HSE gives Br₂Cl₄HfTl₂ (C2/m) a mean bond length between the Tl site and its 12 nearest neighbours of 3.728 Å.